First-principles data

MoSiC2 in R3m
functional: optB88-vdW
density of states within about 0.4 eV of the Fermi level: 0.492 states/eV per atom